Pt4GeSi (space group No. 12), neutral platinum antisite on the germanium site (PtGe), 24-atom host supercell, chemical potentials taken from the elemental phases
functional: DFT (r2SCAN)
defect formation enthalpy ΔHf: 2.50 eV

WSeTe (space group No. 187), neutral interstitial tungsten (W_i), 24-atom host supercell, chemical potentials taken from the elemental phases
functional: DFT (LDA)
remark: doubtful: it includes the strain energy of another functional's geometry
defect formation enthalpy ΔHf: 3.94 eV